HfF4(100) + 1 HfF4 unit, reaction Hf* + 4 F* + C2H6(g) → HfF3(C2H5)(g) + HF(g) at the added Hf atom (originally bonded to 6 F), 1.52 nm² supercell; rev-vdW-DF2//r2SCAN+rVV10 (remark: r2SCAN+rVV10 missed its lab check on which materials etch); overall energy of reaction per atom etched: 3.66 eV
non-crystalline SiO2 with 4.1 surface OH groups per square nanometer, reaction O-H* + Hf(NMe2)4 → O-Hf(NMe2)3* + HNMe2 (Hf(NMe2)4 = tetrakis(dimethylamido)hafnium) at a full inhibitor layer of trimethoxy(propyl)silane (bound by Si(nPr)(OMe)3 + H* → SiC5H13O2* + CH4O; 2.8 per nm²), surface cell area 1.45 nm²; ωB97M-V//r2SCAN+rVV10 (remark: not checked against measurements; from a constrained structure, not a true saddle; one patch of a glass that a learned potential made; the slab has a lower form); transition-state energy relative to the separated reactants: 1.04 eV; ETS − EIS, with the adsorbed state as initial state (IS): 1.81 eV
β-silicon nitride, S–vacancy pair moving on the N sublattice, path: the lowest for long-range travel, charge +2; GGA-PBEsol (remark: a rival form or path lies close; not checked against measurements); lowest principal value of the migration dipole tensor, P_saddle − ⟨P_ground⟩ with the ground state averaged over its orientations (positive when it dilates the lattice): -12.4 eV; intermediate principal component of the activation elastic dipole, saddle point minus orientation-averaged ground state (positive if it expands the crystal): -5.8 eV; largest principal value of the saddle-point elastic dipole tensor relative to the orientationally averaged ground-state dipole tensor (positive for lattice expansion): 29.5 eV
amorphous InGaZnO_x (In/Ga/Zn molar ratio 3/1/2), Ga atom (bonded to 4 O at 1.82 to 1.88 Å), defect-free, melt-quenched sample 4; r2SCAN with semicore states (remark: such values missed their lab check; a learned potential made the glass); ⁷¹Ga NMR quadrupolar coupling parameter C_Q: -14.9 MHz
reaction Co(acac)3(g) + 2 SiH2I2(g) → CoSi2(s) + 2 CH3CCH(g) + 3 CH2CO(g) + 3 CO(g) + 7/2 H2(g) + 4 HI(g), acac: acetylacetonate; optB88-vdW//rev-vdW-DF2 (remark: this method missed its lab check, putting depositions too far uphill); ZPE-uncorrected reaction energy (electronic energies only): 14.72 eV; Gibbs free energy of reaction at 200 °C and 1 bar partial pressure of each gas: 4.10 eV; Gibbs free energy of reaction at 300 °C and 1 bar partial pressure of each gas: 2.23 eV; Gibbs free energy of reaction at 400 °C and 1 bar partial pressure of each gas: 0.36 eV
an O vacancy with added H near the interface of amorphous Al2O3 on amorphous InGaZnO4, 6.4 Å into the amorphous InGaZnO4 from interface 1; HISS (remark: one site in one model; the defect moves or rebonds away from this site; a lower structure may be missing; the passivant doesn't stay bonded at the defect; includes a wider rearrangement of the stack; not checked against measurements); H binding energy with EF at the valence band edge of a-InGaZnO4 (free-atom reference, positive = bound): 6.38 eV; binding energy of H relative to a free H atom (positive if bound), Fermi level at midgap of amorphous InGaZnO4: 4.60 eV
two-atom system of uncharged He and Sr in free space, for the lowest state found, signed by the polarity of the strontium end; scalar-relativistic r2SCAN; dipole moment at R = 0.3 Å: 0.64 D; dipole moment at R = 0.35 Å: 0.55 D; dipole moment at R = 0.4 Å: 0.33 D; dipole moment at R = 0.45 Å: 0.23 D; dipole moment at R = 0.5 Å: 0.33 D; dipole moment at R = 0.6 Å: 1.44 D
α-tungsten carbide, r2SCAN-relaxed structure; r2SCAN + SOC + Boltzmann transport with a constant mean free path (remark: the same calculation in r2SCAN missed its lab check); ordinary low-field Hall coefficient RH for B ∥ a at 295 K (negative for electrons): 10.6 ×10⁻¹⁰ m³/C; ordinary weak-field Hall coefficient at 295 K with the field along the c axis (negative for electron-like carriers): 16.2 ×10⁻¹⁰ m³/C; ordinary Hall coefficient R0 in the weak-field limit at 295 K, averaged over directions (negative for electron-like carriers): 12.5 ×10⁻¹⁰ m³/C
gaseous IrCl(OH), name: chloro(hydroxo)iridium; binary-encounter-Bethe (BEB) theory on Hartree-Fock orbitals with an ωB97M-V threshold (remark: not checked against measurements; its ionization threshold is unsure; Hartree-Fock's electronic state may differ from DFT's); maximum total electron-impact ionization cross section: 9.62 Å²; electron kinetic energy at the ionisation cross-section peak (E_peak): 81 eV
Si2N2O in Cmc21, vacancy of N next to a vacancy of Si, in its lowest form at each charge; HSE (remark: the supercell may bias an open shell's anisotropy; not checked against measurements); strain derivative of the formation energy in charge state 0 under tensile biaxial strain in the (001) plane: -34 meV/%; strain coefficient of the formation energy for uniaxial stress along [100], tension positive, charge state q = 0: -77 meV/%
diamond cubic silicon in Fd-3m, cubic, Fe interstitial defect (Fe_i), defect charge +1, spin moment 3 μB, concentration 1·10²⁰ cm⁻³, neglecting scattering by free electrons and holes; HSE06 (partly with r2SCAN force constants) + T-matrix and Boltzmann transport (remark: the same calculation in r2SCAN missed its lab check on dopants that give free carriers; leaves out scattering by the defect's spin or reorientation; rough, as its electronic state depends on the k-points); average inverse relaxation time for phonon-defect scattering at 1 THz: 0.16 ns⁻¹; average inverse relaxation time for phonon-defect scattering at 1.5 THz: 1.1 ns⁻¹; average inverse relaxation time for phonon-defect scattering at 2 THz: 7.7 ns⁻¹; average inverse relaxation time for phonon-defect scattering at 3 THz: 120 ns⁻¹; average inverse relaxation time for phonon-defect scattering at 4 THz: 95 ns⁻¹; average inverse relaxation time for phonon-defect scattering at 6 THz: 110 ns⁻¹
polar orthorhombic (Pca21) HfO2 with Zr on 25% of the cation sites, stress-free, one quasi-random Hf24Zr8O64 cell; DFT-LDA (remark: not checked against measurements); polycrystalline bulk modulus in the Hill approximation: 236 GPa; isotropic aggregate shear modulus, (GV + GR)/2: 118 GPa